Computed values

We ran PBEsol+SOC on hexagonal Gd2O3 (-3.6% biaxial strain in (10-10), no Poisson relaxation) and found that its net magnetization is 2.8 Bohr magnetons per atom. We ran B1WC on MnSiO3 (Pmma) (remark: not the ground state) and found that its net magnetization is 1.0 Bohr magnetons per atom. We ran r²SCAN on HfRhCo4 (F-43m) (fixed NbRhCo4 cell) and found that its net magnetization is 1.2 Bohr magnetons per atom. When CrNi5 (P4/mmm) is calculated with MS-B86bl, the net magnetization is 0.5 Bohr magnetons per atom. We ran OFR2 on Fe2CoGa (F-43m) and found that its net magnetization is 1.3 Bohr magnetons per atom. In the lab, Fe2CoGa (L2_1, Fm-3m) shows a saturation moment per atom of 1.27 μB. We ran optB86b-vdW on ordered CsCo2Se1.5S0.5 (Amm2) and found that its net magnetization is 0.3 Bohr magnetons per atom. When IrCo7 (Fm-3m) (fixed IrRh7 cell) is calculated with optB86b-vdW, the net magnetization is 1.7 Bohr magnetons per atom. We ran optB88-vdW on W2MnS4Se2 (P3m1) (remark: not the ground state) and found that its net magnetization is 0.1 Bohr magnetons per atom. When Mn5Ga (Cmmm) is calculated with WC, the net magnetization is 0.6 Bohr magnetons per atom. We ran LDA+SOC on MoRhNi (P6_3/mmc) (fixed TaRhNi cell) and found that its net magnetization is 0.0 Bohr magnetons per atom. When MoTeS4 (P2/m) (+2% biaxial strain in the (100) plane) is calculated with optB88-vdW, the net magnetization is 0.3 Bohr magnetons per atom. When LaRhCo2 (R-3m) is calculated with optB86b-vdW, the net magnetization is 0.5 Bohr magnetons per atom. When CsVSSe2 (P-1) is calculated with WC, the net magnetization is 0.2 Bohr magnetons per atom. When MnFeNi (Imm2) is calculated with r²SCAN, the net magnetization is 2.3 Bohr magnetons per atom. When IrNi5 (Cmmm) (-2.25% biaxial strain in (010), no Poisson relaxation) is calculated with r2SCAN+rVV10, the net magnetization is 0.8 Bohr magnetons per atom. We ran vdW-DF-cx on Fe5NiGa2 (I4/mmm) and found that its net magnetization is 1.5 Bohr magnetons per atom.